Computed values

We ran GGA-PBEsol on Cu₈Ge [I4/mmm] and found that its calculated band gap is 0.00 eV.
We ran r2SCANh on Ba₃InN [C2/m] and found that its calculated band gap is 0.00 eV.